Calculations on orthorhombic TiMnPt$_2$ (Pmmm, No. 47) with r2SCAN yield an abs(C$_Q$) for Mn of 11.3 MHz and a highest pure quadrupole resonance frequency of manganese of 3.20 MHz. With r2SCAN, we obtain for Ca2CoPt3Si4 (P-4m2) a ⟨q$_{Bader}$⟩(Ca) of 1.42 e, a ⟨q$_{Bader}$⟩(Co) of -0.17 e, a ⟨q$_{Bader}$⟩(Pt) of -1.97 e and a ⟨q$_{Bader}$⟩(Si) of 0.81 e. Calculations on monoclinic Na$_2$Sc$_2$TcO$_6$ (C2/m, No. 12) with r2SCAN yield an electric field gradient (EFG) V$_{zz}$ at sodium nuclei of -0.84 ×10²¹ V/m², an asymmetry parameter η of the Na EFG tensor of 0.26, an abs(C$_Q$) for Na of 2.12 MHz, a highest pure quadrupole resonance frequency of sodium of 1.07 MHz, an electric field gradient (EFG) V$_{zz}$ at scandium nuclei of 3.10 ×10²¹ V/m² and an asymmetry parameter η of the Sc EFG tensor of 0.19. With r2SCAN+rVV10, we obtain for Au2InSnBi (C2/m) a hyperbolic bandwidth of 0.00 eV and an absorptive part ε$_2$ of the interband dielectric function averaged from 800 to 2500 nm of 55. With r2SCAN, we obtain for tetragonal Sc$_2$CoRu (P4/mmm, No. 123) an elastic shear modulus of 60.9 GPa, a tensile modulus of 156 GPa, a Poisson's coefficient ν of 0.28, a density of 6.49 g/cm^3, a bulk modulus (K) of 119 GPa and a universal elastic anisotropy (A$_U$) of 0.29. With r2SCAN, we obtain for monoclinic Na$_2$ZnRh$_2$O$_6$ (C2/m, No. 12) a ΔH$_f$ of -1.29 eV per atom. With r2SCAN, we obtain for Mg2TiRh4In (P4/mmm) a bare Drude plasma energy of 3.91 eV, an unscreened plasma energy (minimum over polarisation directions) of 3.78 eV, a first (lowest) plasmon energy of 15.34 eV, a fraction of incident sunlight absorbed by an opaque specimen of 44 %, a light transmittance τ$_v$ of a 10 nm layer of 20 % and a hyperbolic bandwidth of 0.00 eV. Calculations on Tm10S19 (P42/n) with r2SCAN yield an ab-plane effective electron mass of 0.32 m_e and a m$_e$* along c of 0.66 m_e. Calculations on trigonal PtAu$_2$Sb$_6$ (P-31m, No. 162) with r2SCAN+rVV10 yield a per-atom electron population of the occupied Pt(5d) states of 9.0, an occupied Pt 5d band center relative to the Fermi level of -3.95 eV, a per-atom electron population of the occupied Au(5d) states of 9.5, an occupied Au 5d band center relative to the Fermi level of -5.62 eV, a per-atom electron population of the occupied Sb(5s) states of 1.8 and an occupied Sb 5s band center relative to the Fermi level of -9.49 eV. With r2SCAN, we obtain for lanthanum cobalt nickel carbide (La2CoNiC) (No. 123) (remark: With all its spins parallel, the crystal lies 55 meV per spin above this order in r2SCAN, which is far less than in the model. So its spins don't follow the model, and none of these values can be relied on) an average spin moment per Co atom including induced moments of 0.62 μ_B. Calculations on trigonal ThNiSiH (P3m1, No. 156) with r2SCAN yield a ρλ along the worst axis of 23.6 ×10⁻¹⁶ Ω m². With r2SCAN+U shifted to the HSE06 gap, we obtain for K2Ni(NO3)4 (Cc) a refractive index in the long-wavelength limit of 1.59, a clamped-ion dielectric permittivity ε(∞) of 2.54, a real refractive index (589 nm) of 1.61, a Δn(λ → ∞) of 0.049, an optical birefringence at 589 nm of 0.051 and an Abbe coefficient of 38. With r2SCAN, we obtain for CaMgCuGa (C2/m) a mean Ca Bader volume of 15.5 Å³, a mean Mg Bader volume of 7.3 Å³, a mean Cu Bader volume of 25.5 Å³ and a mean Ga Bader volume of 34.7 Å³. Calculations on monoclinic GeIrTe (P2$_1$, No. 4) with r2SCAN yield a per-atom electron population of the occupied Ge(4s) states of 1.6, an occupied Ge 4s band centre relative to the VBM of -8.19 eV, a per-atom electron population of the occupied Ge(4p) states of 2.6, an occupied Ge 4p band centre relative to the VBM of -3.09 eV, a per-atom electron population of the occupied Ir(5d) states of 8.0 and an occupied Ir 5d band centre relative to the VBM of -2.92 eV. With r2SCAN, we obtain for Y2Mg2Ru (I4/mmm) (remark: metallic, and in good metals electrons carry most of the heat) an electronic heat conductivity λ$_e$ at 300 K by the Wiedemann–Franz–Lorenz law of 60 W/m-K, a bulk/shear modulus ratio of 1.75, a P-wave velocity V$_P$ of 4.61 km s⁻¹, a transverse acoustic velocity of 2.62 km s⁻¹, a Debye velocity of 2.92 km s⁻¹, a T$_D$ of 302 K and an amorphous limit of the lattice thermal conductivity of 0.66 W/m-K. Calculations on orthorhombic KMoO$_2$(PO$_4$) (Fddd, No. 70) with r2SCAN yield a conduction-band effective mass of 4.80 m_e.